First-principles data

Task: estimate the r2SCAN meta-GGA result for the CaCu$_4$Mg$_2$ (100) surface in I4/mcm (film 7.7 angstroms in thickness) (remark: doubtful).
Answer: electronic DOS in a window of about ±0.2 eV centered on the Fermi energy 0.340 states/eV per atom

Q: What does r2SCAN+SOC give for the Mo$_2$Ta (110) surface in P4/mmm (film 4.5 angstroms in thickness)?
A: The electronic DOS in a window of about ±0.2 eV centered on the Fermi energy is 1.124 states/eV per atom.

Q: What does DFT-LDA give for the CuPY (11$\bar{2}$0) surface in P$\bar{6}$m2 (film 5.8 angstroms in thickness)?
A: The electronic DOS in a window of about ±0.2 eV centered on the Fermi energy is 0.573 states/eV per atom.

Task: estimate the DFT-LDA result for D019 Ir$_3$Mo.
Answer: electronic DOS in a window of about ±0.2 eV centered on the Fermi energy 0.599 states/eV per atom

Q: What does HSE06 hybrid DFT give for the Ni$_3$Pt$_2$Sn$_4$ (11$\bar{2}$0) surface in P3m1 (film 4.2 angstroms in thickness)?
A: The electronic DOS in a window of about ±0.2 eV centered on the Fermi energy is 0.409 states/eV per atom.

Q: What does r2SCAN meta-GGA give for the MnMoV$_2$ (110) surface in F$\bar{4}$3m (film 10.4 angstroms in thickness)?
A: The electronic DOS in a window of about ±0.2 eV centered on the Fermi energy is 0.911 states/eV per atom.

Task: estimate the DFT-LDA result for AuCu$_2$Mg$_3$Y$_3$ in P$\bar{6}$2m.
Answer: electronic DOS in a window of about ±0.2 eV centered on the Fermi energy 0.900 states/eV per atom

Task: estimate the MVS result for the AsLaNRu (100) surface in P4/nmm (film 8.1 angstroms in thickness).
Answer: electronic DOS in a window of about ±0.2 eV centered on the Fermi energy 0.314 states/eV per atom

Task: estimate the OFR2 result for Se$_4$Sn$_3$ in R$\bar{3}$m.
Answer: electronic DOS in a window of about ±0.2 eV centered on the Fermi energy 0.440 states/eV per atom

Q: What does WC give for CFeLaN in P4/nmm?
A: The electronic DOS in a window of about ±0.2 eV centered on the Fermi energy is 0.401 states/eV per atom.

Task: estimate the BLYP result for the Hf$_5$In$_3$ (110) surface in P4/mmm (film 10.9 angstroms in thickness).
Answer: electronic DOS in a window of about ±0.2 eV centered on the Fermi energy 1.038 states/eV per atom

Q: What does GGA-PBEsol give for the (11-20) surface of LaY4Se5 in R-3m (8.1 Å film)?
A: The electronic DOS in a window of about ±0.2 eV centered on the Fermi energy is 0.617 states/eV per atom.

Task: estimate the DFT-LDA result for the (10-10) surface of ScNi2Sb in P63/mmc (3.6 Å film) (remark: doubtful: the average over energy may be far from the value at the Fermi level itself, and can even change the other way).
Answer: electronic DOS in a window of about ±0.2 eV centered on the Fermi energy 0.658 states/eV per atom

Task: estimate the GGA-PBEsol result for a film with its surfaces parallel to the (100) planes of CoRh$_2$W (thickness ≈ 8 Å, indexed as {0001} in the underlying hexagonal cell, Ir substituted for the outermost Co).
Answer: electronic DOS in a window of about ±0.2 eV centered on the Fermi energy 0.884 states/eV per atom, near-E$_F$ spin polarization 1.23 % and largest single-site spin moment (m$_{max}$) 0.917 μ_B

Task: estimate the GGA-PBEsol result for the (110) surface of Fe3Co3Ni in I4mm (6.9 Å film).
Answer: electronic DOS in a window of about ±0.2 eV centered on the Fermi energy 1.177 states/eV per atom, near-E$_F$ spin polarization -64.88 % and largest single-site spin moment (m$_{max}$) 2.909 μ_B

Q: What does rev-vdW-DF2 give for the ordered Mg$_{0.8}$Zn$_{0.2}$In (001) surface in P$\bar{1}$ (film 13.5 angstroms in thickness) (remark: doubtful)?
A: The electronic DOS in a window of about ±0.2 eV centered on the Fermi energy is 0.419 states/eV per atom.

Task: estimate the DFT-LDA result for the (110) surface of Mg4In3Ga in P4/mmm (9.1 Å film).
Answer: electronic DOS in a window of about ±0.2 eV centered on the Fermi energy 0.456 states/eV per atom

Task: estimate the rVV10 result for a sheet of NbMo2Se4Te2 in Cm (1 layer).
Answer: electronic DOS in a window of about ±0.2 eV centered on the Fermi energy 0.533 states/eV per atom

Q: What does r2SCAN+SOC give for the (10-10) surface of Ba2LaAg6 in P6/mmm (21.6 Å film) (remark: doubtful)?
A: The electronic DOS in a window of about ±0.2 eV centered on the Fermi energy is 0.561 states/eV per atom.

Task: estimate the HSEsol result for the Sc$_3$Zr (110) surface in P4/mmm (film 6.8 angstroms in thickness).
Answer: electronic DOS in a window of about ±0.2 eV centered on the Fermi energy 1.298 states/eV per atom

Q: What does r2SCAN meta-GGA give for the CoGaHfRh (110) surface in F$\bar{4}$3m (film 6.5 angstroms in thickness)?
A: The electronic DOS in a window of about ±0.2 eV centered on the Fermi energy is 0.520 states/eV per atom, the near-E$_F$ spin polarization is -4.98 % and the largest single-site spin moment (m$_{max}$) is 1.252 μ_B.

Q: What does HISS give for a film with its surfaces parallel to the (100) planes of CaCo$_2$Si$_2$ (about 10 Å thick, with nickel in place of the outermost cobalt)?
A: The electronic DOS in a window of about ±0.2 eV centered on the Fermi energy is 0.271 states/eV per atom.

Q: What does r2SCAN meta-GGA give for the AuPd$_8$Sn$_6$ (10$\bar{1}$1) surface in R$\bar{3}$ (film 12.4 angstroms in thickness)?
A: The electronic DOS in a window of about ±0.2 eV centered on the Fermi energy is 0.416 states/eV per atom.

Q: What does PBEsol+SOC give for Fe$_7$Si in I4/mmm?
A: The electronic DOS in a window of about ±0.2 eV centered on the Fermi energy is 0.939 states/eV per atom, the largest single-site spin moment (m$_{max}$) is 2.241 μ_B and the maximum absolute site-resolved orbital moment m$_{orb}$ is 0.047 μ_B.

Task: estimate the DFT-LDA result for a film with its surfaces parallel to the (110) planes of CaNbRh$_2$ (≈9-Å-thick layer with the outermost Ca substituted by Li, indices in the ordered crystal's lattice basis).
Answer: electronic DOS in a window of about ±0.2 eV centered on the Fermi energy 0.977 states/eV per atom

Q: What does vdW-DF2 give for a film with its surfaces parallel to the (110) planes of FeGaV (approximately 10 Å thick)?
A: The electronic DOS in a window of about ±0.2 eV centered on the Fermi energy is 0.923 states/eV per atom.

Q: What does HSE12s give for a (001) film of YSc2Te4 (about 13 Å thick (on the ordered crystal's own axes))?
A: The electronic DOS in a window of about ±0.2 eV centered on the Fermi energy is 0.457 states/eV per atom.

Q: What does r2SCAN meta-GGA give for the CuNiV$_2$ (110) surface in P4/mmm (film 7.0 angstroms in thickness)?
A: The electronic DOS in a window of about ±0.2 eV centered on the Fermi energy is 1.118 states/eV per atom.

Q: What does GGA-PBEsol give for the (110) surface of Cr2Ta2C3 in C2/m (8.6 Å film)?
A: The electronic DOS in a window of about ±0.2 eV centered on the Fermi energy is 0.744 states/eV per atom.

Task: estimate the DFT-LDA result for a film with its surfaces parallel to the (10$\bar{1}$0) planes of AsSn (approximately 10 Å thick) (remark: doubtful).
Answer: electronic DOS in a window of about ±0.2 eV centered on the Fermi energy 0.460 states/eV per atom

Task: estimate the HSE06 hybrid DFT result for the (110) surface of Sc5Pt4Ga in P4/mmm (7.0 Å film) (remark: doubtful).
Answer: electronic DOS in a window of about ±0.2 eV centered on the Fermi energy 0.485 states/eV per atom

Task: estimate the GGA-PBEsol result for the LaPdSi (11$\bar{2}$0) surface in P6$_3$/mmc (film 8.4 angstroms in thickness).
Answer: electronic DOS in a window of about ±0.2 eV centered on the Fermi energy 1.001 states/eV per atom